LuIrAl in P6̄2m, substitutional Sn on the Al site (SnAl), x_Sn = 11.1% by DFT (r2SCAN) -> a 6.989 angstrom, lattice parameter c 3.910 angstrom, average bond length at the dopant site (12 nearest neighbors) 3.000 angstrom, atomic volume change ΔΩ/Ω_0 1.214 %